Calculated properties

gas-phase dissociative ionization e⁻ + BCl2(NEt2) → BCl2⁺ + NEt2 + 2 e⁻ by CCSD(T)//ωB97X-D3(BJ) (remark: not checked against measurements) -> thermochemical threshold energy at 0 K 12.76 eV
gas-phase dissociative electron attachment e⁻ + CoCl2(NCMe) → CoCl(NCMe)⁻ (rearranged) + Cl, NCMe: acetonitrile by r²SCAN-D4//ωB97X-D3(BJ) (remark: not checked against measurements) -> thermochemical threshold energy at 0 K 2.07 eV
Mg(OH)⁺ + acac + 2 e⁻ dissociative-ionization channel of e⁻ + Mg(OH)(acac) in the gas phase, acac: acetylacetonato by ωB97M-V//ωB97X-D3(BJ) (remark: not checked against measurements) -> thermochemical threshold energy at 0 K 12.53 eV
the gas-phase dissociative ionization e⁻ + AsMe2(NHtBu) → AsMe2 + NHtBu⁺ (rearranged) + 2 e⁻ by PBE0-D3(BJ)//ωB97X-D3(BJ) (remark: not checked against measurements) -> thermochemical threshold energy at 0 K 7.55 eV
gas-phase dissociative electron attachment e⁻ + Te(OH)(OtBu) → Te(OtBu) + OH⁻ by r²SCAN-D4//ωB97X-D3(BJ) (remark: not checked against measurements) -> thermochemical threshold energy at 0 K 1.16 eV
the gas-phase ion-pair formation e⁻ + 4-MeOC6H4NH2 → C6H6NO⁺ (SMILES Nc1ccc([O])cc1) + CH3⁻ + e⁻, parent molecule: 4-methoxyaniline by CCSD(T)//ωB97X-D3(BJ) (remark: not checked against measurements) -> thermochemical threshold energy at 0 K 9.34 eV
gas-phase dissociative electron attachment e⁻ + Al(CH2SiMe3)Cl2 → AlCl2 + CH2SiMe3⁻ by CCSD(T)//ωB97X-D3(BJ) (remark: not checked against measurements) -> thermochemical threshold energy at 0 K 2.75 eV
gas-phase dissociative ionization e⁻ + Co(CO)2(NO)(py) → Co(CO)2(py) + NO⁺ + 2 e⁻, py: pyridine by PBE0-D3(BJ)//ωB97X-D3(BJ) (remark: not checked against measurements) -> thermochemical threshold energy at 0 K 11.52 eV
gas-phase dissociative ionization MoO$_2$Cl$_2$(thf) + e⁻ → MoO$_2$Cl(thf) + Cl⁺ + 2 e⁻, thf: tetrahydrofuran by r²SCAN-D4//ωB97X-D3(BJ) (remark: not checked against measurements) -> thermochemical threshold energy at 0 K 16.65 eV
gas-phase dissociative ionization e⁻ + W(O)Et4 → WEt4 + O⁺ + 2 e⁻ by B2GP-PLYP-D3(BJ)//ωB97X-D3(BJ) (remark: not checked against measurements) -> thermochemical threshold energy at 0 K 20.37 eV
gas-phase dissociative electron attachment e⁻ + SnCl3(hfac) → SnCl2(hfac) + Cl⁻, hfac: hexafluoroacetylacetonato by B2GP-PLYP-D3(BJ)//ωB97X-D3(BJ) (remark: not checked against measurements) -> thermochemical threshold energy at 0 K -0.15 eV
the gas-phase ion-pair formation e⁻ + Cr(CO)4(SMe2) → Cr(CO)4⁻ + Me2S⁺ + e⁻ by ωB97M-V//ωB97X-D3(BJ) (remark: not checked against measurements) -> thermochemical threshold energy at 0 K 8.46 eV